Calculated properties

In3AlGaN2As3 (space group Cm)
functional: LDA
alloy formation enthalpy from the Cm parent compounds In$_3$Al$_2$N$_2$As$_3$ and In$_3$Ga$_2$N$_2$As$_3$: -12.79 meV per atom